Calculated properties

hexagonal scandium monophosphide (P63/mmc), started as wurtzite by RPA@r²SCAN -> energy relative to the NiAs-type phase 159.4 meV/atom
zincblende cadmium(II) selenide by MACE-MPA-0 (machine-learned potential) (remark: doubtful: it includes the strain energy of another functional's geometry) -> energy relative to the NiAs-type phase -175.9 meV/atom